Crystal  Space group  Case  Method  Remark  Result
ordered Sc0.125Al0.875N  Cm, monoclinic  interstitial boron atom, alloy with ordered site occupancies  DD-RSH-CAM  -  distance from the B atom to its nearest neighbour, N (charge -3) 1.58 Å
gas-phase EI fragmentation pathway SiFBr2 + e⁻ → SiFBr + Br⁺ + 2e⁻  -  -  r2SCAN-D4//ωB97X-D3(BJ)  not checked against measurements  thermochemical threshold energy at 0 K 14.24 eV
elementary step SiFN(CH3)2* → SiN(CH3)2* + F* over the silicon-terminated (021) facet of C49-phase TiSi2 (axis convention a < c < b)  -  -  optB88-vdW//rev-vdW-DF2  not checked against measurements  reaction energy (each species adsorbed separately) -0.03 eV
reaction Ru(hfac)2(CO)2* → Ru(hfac)2(CO)* + CO* on Ru(0001)  -  hfac: hexafluoroacetylacetonate  rev-vdW-DF2  this method puts whole depositions too far uphill  reaction energy (each species adsorbed separately) -1.63 eV
amorphous InGaZnO4 of low density (5.24 g/cm³)  -  H atom (neighbours Ga at 1.72 Å (which has 3 O), Ga at 1.74 Å (3 O); nearest O at 2.70 and 2.71 Å) at an O vacancy holding two H (charge +2; as one H on metal and a hydroxyl; the missing O was bonded to 2 Ga and 2 Zn; nearest metals Ga at 1.8 Å, Ga at 1.9 Å, Zn at 2.6 Å, Zn at 3.4 Å and Zn at 3.6 Å)  DFT (r2SCAN)  such values missed their lab check, which had only other elements; a learned potential made the glass; includes a lasting rearrangement of the glass  quadrupole coupling C_Q of ²H 0.076 MHz; field-gradient asymmetry η 0.13
isolated neutral Mn–Ir atom pair  -  lowest-lying electronic state obtained  scalar-relativistic r2SCAN  -  highest occupied orbital energy (0.3 Å apart) -5.98 eV; highest occupied orbital energy (0.35 Å apart) -6.20 eV; highest occupied orbital energy (0.4 Å apart) -4.34 eV; highest occupied orbital energy (0.45 Å apart) -3.98 eV; highest occupied orbital energy (0.5 Å apart) -3.90 eV; highest occupied orbital energy (0.6 Å apart) -4.21 eV
Mo atom inserted into amorphous GeSe2  -  energetically preferred site of each cell, arithmetic mean over cells  r2SCAN+rVV10 on r2SCAN geometries  not checked against measurements; a learned potential made the glass; the guest binds to a flaw of the glass in some cells; inside a band  transition level above valence band (+2/+1) -0.20 eV
AlH3I(ads) → AlH3(ads) + I(ads) on Al-terminated Al3Ti(110)  -  -  RPBE//rev-vdW-DF2  this method puts whole depositions too far uphill  reaction energy (each species adsorbed separately) -0.06 eV